DFT results

When a vacancy of Al next to interstitial H in α-Al2O3 [R-3c] (charge -1, spin 1/2, about C1 symmetry, nucleus: Al with 6 O at 1.85 to 1.97 Å, 3.99 Å from the atom with the most spin) is calculated with HSE06 hybrid DFT (remark: the isotropic part lacks core polarization), the isotropic hyperfine parameter a for ²⁷Al is 4.13 MHz and the ²⁷Al dipolar hyperfine coupling b (A∥ = a_iso + 2b) is 1.93 MHz.
When polar orthorhombic (Pca21) Hf0.5Zr0.5O2 with Ce on 6.25% of the cation sites ((001) film at +1% biaxial strain, one quasi-random Hf15Zr15Ce2O64 cell, uniform polarization reversal with oxygen crossing the cation planes, through Pbcm) is calculated with r2SCAN+rVV10, the mean anion shift relative to the cation sublattice is 0.726 Å and the path-averaged Z* per anion is -2.07 e.
When *N2H4 → *NH2NH + *H on NH*-precovered Ir(111), 3.9 NH* nm⁻² (1.03 nm² cell) is calculated with harmonic transition-state theory on rev-vdW-DF2 (remark: this method missed its lab check on clean surfaces' barriers; the layer has a lower arrangement that the search missed; the search may have missed a lower arrangement of the layer; any barrier to entering the layer is left out), the log10 of the reactive sticking coefficient at 300 °C, neglecting site blocking by the layer is 0.0.
When an ordered monolayer of the phosphonic acid C11H25O4P (R-PO(OH)2 → RPO3H* + ½ H2, R = 11-hydroxyundecyl) on bare Mo(110) surface (3.58 molecules per nm², 1 per cell) is calculated with rev-vdW-DF2, the number of gauche dihedrals in the tail chains is 0 per cell, the average number of bonds anchoring the adsorbate to the surface is 3 per molecule and the mean bond length between adsorbate O and surface Mo is 2.29 Å.
When the reaction MoOF4 → MoOF3* + F* at a full inhibitor layer of acetic acid (bound by AcOH → C2H3O2* + ½ H2; 7.4 per nm²) on bare W(110) (1.48 nm² cell) is calculated with r2SCAN+rVV10 (remark: an unconfirmed saddle; its electronic state is in doubt; the inhibitors move aside, over an unknown barrier), the interatomic distance between the reacting molybdenum and fluorine atoms at the transition state is 2.34 Å and the interatomic distance between the reacting fluorine and tungsten atoms at the transition state is 3.49 Å.
We ran r2SCAN-D4//PBE0-D3(BJ) on the gas-phase reaction OsO3 → OsO2 + O (remark: not checked against measurements) and found that its DH_298 (bond dissociation enthalpy) is 613.4 kJ/mol.
When the exit-channel complex of the gas-phase AlF3 + SiH2I2 → AlF2I + SiH2FI ligand exchange (singlet) is calculated with ωB97M-V//ωB97X-D3(BJ) (remark: not checked against measurements), the H_rel (298 K, separated reactants as zero) is -85.3 kJ/mol.
We ran DFT (PBEsol) on CsCl-type ruthenium monosilicide [Pm-3m] (remark: not checked against measurements) and found that its resistivity–mean free path product, constant-λ approximation is 16.6 ×10⁻¹⁶ Ω m².
We ran r2SCAN+rVV10 on Pca2₁ HfO2 with 6.25% Te on the cation sites (stress-free, one quasi-random Hf30Te2O64 cell, uniform polarization reversal with the polar and spacer layers swapping roles) (remark: not checked against measurements) and found that its energy barrier to polarisation reversal, ΔEb is 88.4 meV per formula unit, its energy of the polarization-reversed state with respect to the starting state, for a fixed dopant arrangement is 0.0 meV per formula unit and its Ps along c (ΔP/2) is 49.5 μC cm⁻².
We ran optB88-vdW//rev-vdW-DF2 on CHC/CoSi2(110), Co/Si-terminated surface (1.21 nm² cell) (remark: not checked against measurements) and found that its average formation energy per adsorbate at a coverage of 0.8 nm⁻², relative to gas-phase CH4 and H2 is 3.13 eV, its average formation energy per adsorbate at a coverage of 3.3 nm⁻², relative to gas-phase CH4 and H2 is 3.22 eV, its average formation energy per adsorbate at a coverage of 4.9 nm⁻², relative to gas-phase CH4 and H2 is 3.30 eV and its average formation energy per adsorbate at a coverage of 6.6 nm⁻², relative to gas-phase CH4 and H2 is 3.41 eV.
We ran r2SCAN meta-GGA on a free-standing 1.88 nm thick (110) film of scandium trialuminide [Pm-3m] (13 atomic layers, both faces Al-terminated, 300 K, current along [001], by projection on atomic spheres) and found that its G_layer/G_total (ballistic, layer 1 from the top, Al) is 5.0 %, its fraction of the ballistic conductance carried by layer 2 from the top (Al/Sc) is 14.1 %, its G_layer/G_total (ballistic, layer 3 from the top, Al) is 3.3 %, its fraction of the ballistic conductance carried by layer 4 from the top (Al/Sc) is 12.0 %, its G_layer/G_total (ballistic, layer 5 from the top, Al) is 3.2 % and its fraction of the ballistic conductance carried by layer 6 from the top (Al/Sc) is 11.0 %.
We ran RPBE on rescaled r2SCAN geometries on a free-standing 1.75 nm thick (110) film of rhodium metal [Fm-3m] (13 atomic layers) (remark: not checked against measurements) and found that its E − E_bulk per atom at 0 K is 0.214 eV per atom and its energy relative to bulk, normalised to the nominal surface area (T = 0 K) is 2.12 J m-2.